Ru(0001) slab with an ordered (2×2) overlayer of O adatoms in threefold hcp positions (¼ monolayer), Si atom (in a molecule with no bond to the surface; bonded to O and 3 C) of intact adsorbed SiMe3(OMe), surface coverage 0.99 nm⁻² / PBEsol ΔSCF on r²SCAN+rVV10 geometries (remark: not checked against measurements; the hole is probably overscreened in this small cell) / core-level Si 2p3/2 binding-energy shift (relative to Si bonded to O and 3 C in gaseous SiMe3(OMe), after adding the adsorbate-free surface's work function): -0.12 eV
clean β-Si3N4(0001) slab, Si atom (in Cl3Si; bonded to 3 Cl, and to Si of the surface) of the adsorbed product of the step SiCl3* → SiCl2* + Cl* (earlier: Si2Cl6 dissociates at its bond to SiCl3; SiCl3 = trichlorosilyl), surface coverage 0.67 nm⁻² / r²SCAN ΔSCF on r²SCAN+rVV10 geometries (remark: not checked against measurements; the surface is metastable, as it has a lower form; the product may have lower forms) / Si 2p3/2 CLS vs. the Si site with 3 Cl and one Si as bonded neighbors in gas-phase Si2Cl6: -1.61 eV / Si 2p3/2 BE shift due to initial-state effects (ref. Si bound to 3 Cl and Si in Si2Cl6 vapour): -0.50 eV / relaxation contribution to the Si 2p3/2 chemical shift, referenced to silicon bonded to 3 Cl and one Si in the free Si2Cl6 molecule: -1.11 eV
clean Co(0001), Si atom (bonded to 3 H and N, and to 3 Co of the surface; one of 2 alike) of intact adsorbed trisilylamine, surface coverage 1.19 nm⁻² / PBEsol ΔSCF on r²SCAN+rVV10 geometries (remark: not checked against measurements; at best metastable, as a reacted form is lower) / ΔBE(Si 2p3/2) vs. Si bonded to 3 H and N in SiH3(NSi2H6)(g) (adsorbate-free surface work function added): -1.59 eV
amorphous SiO2 with 4.1 F atoms/nm², Si atom (bonded to 3 O and C) of intact adsorbed (3-aminopropyl)triethoxysilane, surface coverage 0.69 nm⁻² / r²SCAN ΔSCF on r²SCAN+rVV10 geometries (remark: not checked against measurements; one small patch, and a learned potential made the glass; the surface is metastable, as it has a lower form) / core-level Si 2p3/2 binding-energy shift (relative to Si bonded to 3 O and C in gaseous APTES): 0.72 eV / initial-state part of the Si 2p3/2 shift (relative to Si bonded to 3 O and C in gaseous APTES): 1.34 eV / final-state (screening) part of the Si 2p3/2 shift (relative to Si bonded to 3 O and C in gaseous APTES): -0.62 eV